monoclinic Na4H4ClF7 (space group Cm) by DFT (r2SCAN) -> average volume per atom 11.8 Å^3/atom